We ran HSE06 on S6SeSn4Te (No. 160) and found that its formation energy referenced to the R-3m phases of Sn2SeS3 and Sn2TeS3 is 3.933 meV/atom and its harmonic mean of the directional hole effective masses is 0.938 m_0.